Crystal; Symmetry; Case; Theory; Remark; Result
HfZrO4; Pc; N on O's site, an ordered alloy, in its lowest form at each charge; HSE06 hybrid DFT; not checked against measurements; "relaxation volume ΔV_rel of the +2 charge state, Fermi energy at the valence band edge 6.4 Å3; relaxation volume (charge state +2, electron reservoir at the CBM) 9.9 Å3"
formation of CH3CH2CH2CH2* and an adsorbed hydrogen atom from CH3CH2CH2CH3* on silicon-terminated C49-type TiSi2(021) (Miller indices for a < c < b); -; -; RPBE//rev-vdW-DF2; the reactant is unbound in this method, so this means little; transition-state energy relative to the adsorbed reactant 1.96 eV
non-crystalline Ga-Zn oxide of metal composition Ga:Zn = 2:1; -; "O atom (bonded to 2 Ga and 1 Zn; 2.47 Å from the defect) at an O vacancy holding two H (charge +2; as one H on metal and a hydroxyl; the missing O was bonded to 3 Ga; nearest metals Ga at 1.6 Å, Ga at 2.0 Å, Ga at 2.7 Å, Ga at 3.4 Å and Ga at 3.4 Å)"; LAK on r2SCAN geometries; "such values missed their lab check; a learned potential made the glass; includes a lasting rearrangement of the glass"; ¹⁷O quadrupolar coupling constant C_Q 5.49 MHz
WC (tungsten carbide); P-6m2; freestanding 0.71-nm-thick (0001)-oriented thin film, 5 atomic planes, top and bottom surfaces terminated by tungsten; PBEsol on rescaled r2SCAN geometries; -; g(E_F), electronic density of states per atom at the Fermi level 0.304 states/(eV atom)
amorphous HfO2 surface with an OH density of 6.7 nm⁻²; -; "reaction C4H10N* + H2O → BuNH2 + OH* at a full inhibitor layer of butylamine (bound by BuNH2 + OH* → C4H10N* + H2O; 4.2 per nm²), at a gas pressure of 10 Pa, in a 1.19 nm² simulation cell"; transition-state theory on ωB97M-V//r2SCAN+rVV10; "r2SCAN+rVV10 missed its lab check on layers' densities and losses; a higher saddle may lie on the way; a lower path may exist; an unconfirmed saddle; one patch of a glass that a learned potential made; with estimated vibrations"; "activation energy of the reaction from the adsorbed state, from the local Arrhenius slope at 250 °C 1.10 eV; log10[k(250 °C)/s⁻¹] for the adsorbed precursor state reacting 5.1; log10 of the back-reaction rate constant in s⁻¹ at 250 °C 6.2; log10 of the reaction probability at 250 °C -5.3"
NH2NH adsorbed on O-precovered Mo(110) with 10.7 O atoms per nm²; -; slab cell with a surface area of 1.12 nm²; optB88-vdW//rev-vdW-DF2; "the same calculation in rev-vdW-DF2 missed its lab check on clean surfaces; the layer has a lower arrangement that the search missed"; "ΔE_f [NH3(g)/H2(g) reference] -0.38 eV; E_ads − E_ads(clean surface), positive if weaker 0.02 eV"
V_O defect in amorphous In-Ga-Zn oxide, In/Ga/Zn = 1/1/4; -; sample #3, 156 atoms; r2SCAN meta-GGA; "a learned potential made the glass; not checked against measurements"; effective long-range hopping barrier with the deepest site as energy zero, charge +2 1.40 eV
gas-phase dissociative electron attachment e⁻ + ZnEt(OEt) → Zn(OEt) + C2H5⁻; -; -; r2SCAN-D4//ωB97X-D3(BJ); not checked against measurements; thermodynamic threshold energy at 0 K 3.16 eV
amorphous Al2O3 surface with an OH density of 7.2 nm⁻²; -; reaction SiMe3(OMe) → SiMe3* + OMe* (SiMe3(OMe) = methoxytrimethylsilane), at a gas pressure of 10 Pa, in a 1.11 nm² simulation cell; transition-state theory on ωB97M-V//r2SCAN+rVV10; "r2SCAN+rVV10 missed its lab check on sticking probabilities; one patch of a glass that a learned potential made; the product can fall back, so it assumes a further step that takes 1 s; the product is barely a minimum; the slab has a lower form; with estimated vibrations"; "log10 of the net rate per site in s⁻¹ at 150 °C, for this reaction in the absence of competing ones -14.1; log10 of the net rate per site in s⁻¹ at 250 °C, for this reaction in the absence of competing ones -14.3; log10 of the net rate per site in s⁻¹ at 350 °C, for this reaction in the absence of competing ones -14.4; log10 of the net rate per site in s⁻¹ at 450 °C, for this reaction in the absence of competing ones -14.5"
Hf-substituted anatase TiO2 (5 Hf on Ti sites per 8 formula units); -; stress-free P2 structure, one SQS configuration, indexed on the ideal anatase cell with a ≤ b; r2SCAN+rVV10; "not checked against measurements; includes local shifts around the defects"; "mean Ti polar displacement ⟨u_a⟩ 0.002 Å; mean Ti polar displacement ⟨u_b⟩ 0.002 Å; avg. Ti polar shift ∥ c 0.000 Å; polarization P from ionic displacements and formal charges 0.0 μC/cm2"
CH3CH(CH2)NCH(a) → CH3CH(CH)NCH(a) + H(a) on CoAl(110)-Al/Co; -; -; optB88-vdW//rev-vdW-DF2; the same calculation in rev-vdW-DF2 missed its lab check; transition-state energy relative to the adsorbed reactant 0.65 eV
zb-GaN:Yb with Yb on 33.3% of cation sites; -; unstressed, disorder represented by a single Ga32Yb16N48 quasirandom cell; GGA-PBEsol; not checked against measurements; a-axis lattice parameter 4.706 Å
compacted amorphous SiO2; -; one H2 molecule, TS geometry at one supercell's bottleneck, ringed by 6 Si and 6 O atoms and centred 1.82 Å from the nearest atom of the empty host, with a closest H–O contact of 2.25 Å; r2SCAN+rVV10; the glass is a bond-switching model; "molecular Bader charge 0.01 e; bond distance within the molecule 0.736 Å; largest single-atom displacement of the glass network 0.51 Å; strain energy stored in the glass 0.22 eV"
gaseous TaCl3Br⁻; -; anion of: bromotrichlorotantalum; ωB97M-V//ωB97X-D3(BJ); a ground state's spin is unsure; ground-state spin multiplicity (2S + 1) 3
gas-phase reaction As(OEt)3 → As(OH)(OEt)2 + C2H4; -; -; transition-state theory on ωB97M-V//PBE0-D3(BJ); not checked against measurements; "log10 of the high-pressure-limit unimolecular rate constant k∞ in s⁻¹ at 200 °C -14.6; log10 of the high-pressure-limit unimolecular rate constant k∞ in s⁻¹ at 300 °C -9.7; log10 of the high-pressure-limit unimolecular rate constant k∞ in s⁻¹ at 400 °C -6.2"
electron-impact fragmentation of AlFBr gas into the cation AlF⁺ and the atomic anion Br⁻; -; -; r2SCAN-D4//ωB97X-D3(BJ); not checked against measurements; thermodynamic threshold energy at 0 K 8.67 eV